First-principles data

With r2SCAN with HSE06 band edges, we obtain for Cr on Zn's site in Cu2ZnGeSe2S2 (Pmn21) (remark: further charges may be stable) a transition level above valence band (+1/0) of 0.60 eV, a transition level below conduction band (+1/0) of 0.85 eV, a transition level above valence band (0/-1) of 1.25 eV and a transition level below conduction band (0/-1) of 0.21 eV.

Calculations on a native silver interstitial (Ag_i) in InAgS2 (R-3m, #166) with HSE06 yield a transition level above valence band (+1/0) of 0.90 eV and a transition level below conduction band (+1/0) of 0.01 eV.

Calculations on a Ti5Si2C3(10-11) slab (R-3m, #166) (top layer Ti, then C, Si, Ti and Ti) with r²SCAN yield a work function of 3.33 eV.

Calculations on a carbon atom occupying a nitrogen lattice site paired with a carbon atom occupying a boron lattice site (C_N–C_B) in h-BN (P63/mmc, #194) with r²SCAN yield a transition level above valence band (+1/0) of 0.18 eV and a transition level above valence band (0/-1) of 4.72 eV.

With r2SCAN with HSE06 band edges, we obtain for the hydrogen interstitial (H_i) in K2Si2O5 (Cc, #9) a unpaired electrons (charge +1) of 0.00, a unpaired electrons (charge 0) of 1 and a unpaired electrons (charge -1) of 0.00.

Calculations on a CdPo(111) slab (F-43m, #216) (top layer Cd, then Po) with r2SCAN+rVV10 yield a work function of 2.73 eV.

With r2SCAN+rVV10, we obtain for a C4H6HgN8(100) slab (I41/a, #88) (top layer half a plane of N, then CH, from the bulk band edges) an ionization potential of 6.95 eV.

With r2SCAN+rVV10, we obtain for an AuTe2F(20-1) slab (Cm, #8) (top layer Te, then Au) a work function of 3.76 eV.

Calculations on a Be2KB3O7(001) slab (C2/c, #15) (top layer O, then Be, from the bulk band edges) with HSE06 yield an ionization potential of 7.96 eV.

Calculations on a GaHf2(101) slab (I4/mcm, #140) (top layer Hf, then Ga) with r²SCAN yield a work function of 3.72 eV.

With HSE06, we obtain for a Cu3CaO4(110) slab (Pm-3n, #223) (top layer half a plane of CuO2, then Cu, from the bulk band edges) an ionization potential of 6.49 eV.

Calculations on a fluorine atom occupying a selenium lattice site (F_Se) in ZnCd2Te2Se (Cmc21, #36) (growth conditions most conducive to defect formation) with r2SCAN+rVV10 with HSE06 band edges yield a formation energy with Fermi level in mid gap of 1.18 eV.

Calculations on a Fe5B2P(110) slab (I4/mcm, #140) (top layer 2 Fe, then Fe2P2 and, on the other side, top layer B, then Fe4B2) with r²SCAN yield a mean surface energy of 2.28 J/m² and a mean tensile surface stress averaged over directions of 3.3 N/m.

With r2SCAN with HSE06 band edges, we obtain for a chlorine atom occupying an oxygen lattice site (Cl_O) in cubic pyrochlore Y2Ge2O7 (Wyck. 48f, x/a = 0.42, y/b = 0.12, z/c = 0.12) a unpaired electrons (charge +1) of 0.00, a unpaired electrons (charge 0) of 1 and a unpaired electrons (charge -1) of 0.00.

With HSE06, we obtain for a MoSb2O6(100) slab (P-1, #2) (top layer Sb, then O and O, from the bulk band edges) an ionization potential of 5.76 eV.

Calculations on an antimony atom occupying a tin lattice site (Sb_Sn) in Sn2Ca5As6 (Pbam, #55) with r2SCAN+rVV10 with HSE06 band edges yield a zero phonon line (hole capture at charge 0) of 0.50 eV, a relaxation energy (hole capture at charge 0) of 0.23 eV, a mean phonon energy (hole capture at charge 0) of 21 meV, a lower bound on the Huang Rhys factor (hole capture at charge 0) of 10.8, a classical barrier to nonradiative capture (hole capture at charge 0) of 0.08 eV and an emission peak if radiative (hole capture at charge 0) of 0.27 eV.

With r²SCAN, we obtain for an ordered Mg0.5Zn0.5O(10-10) slab (P3m1, #156) (top layer ZnO, then MgO, from the bulk band edges) an electron affinity of 4.25 eV.

With r2SCAN with HSE06 band edges, we obtain for an iron atom occupying a zinc lattice site (Fe_Zn) in hexagonal ZnS a zero phonon line (electron capture at charge +1) of 2.36 eV, a relaxation energy (electron capture at charge +1) of 0.26 eV, a mean phonon energy (electron capture at charge +1) of 33 meV, a lower bound on the Huang Rhys factor (electron capture at charge +1) of 7.7, a classical barrier to nonradiative capture (electron capture at charge +1) of 4.27 eV and an emission peak if radiative (electron capture at charge +1) of 2.10 eV.

With r2SCAN+rVV10, we obtain for Te2Se (Pnnm, #58) a layer ionisation energy of 4.52 eV, a layer electron affinity of 3.59 eV, a layer thickness between outermost nuclei of 2.04 Å, a layer spacing in the crystal of 4.90 Å and a shortest contact between layers of 3.88 Å.

Calculations on a random solid solution of Ba3VNbO8 (R-3m, #166) with r²SCAN yield a mixing energy of 3.5 meV/atom, an interaction parameter of 0.090 eV per shared site, a density of 5.25 g/cm³ and a volume above Vegard's law of -0.1 %.

With DD-RSH-CAM, we obtain for I on Te's site in SrCuTeF (P4/nmm) a transition level above valence band (+1/-1) of 2.42 eV and a transition level below conduction band (+1/-1) of 0.82 eV.

With r2SCAN+rVV10, we obtain for a La4B4Br5(20-1) slab (C2/m, #12) (top layer Br, then Br, Br, La and La) a work function of 4.00 eV.

Calculations on a dilute Y solute in hcp Re (P63/mmc) with r²SCAN (remark: it replaces Re) yield a heat of solution from its element of 2.67 eV, a heat of solution at saturation of 3.35 eV, a change of volume of 10.2 Å³ per solute atom and a strongest binding with a neighbouring vacancy of 1.13 eV.

With r2SCAN with HSE06 band edges, we obtain for a magnesium atom occupying a copper lattice site (Mg_Cu) in CdCu2SiSe2S2 (C2, #5) (growth conditions most conducive to defect formation) a formation energy with Fermi level in mid gap of 0.82 eV.